| Compound | Space group | Method | ΔE$_{f}$ [eV/atom] |
|---|---|---|---|
| Ge3PO4F3 | P1 | SevenNet-l3i5 (machine-learned potential) | -1.93 |
| half-Heusler HfRuSb | - | r²SCAN | -0.60 |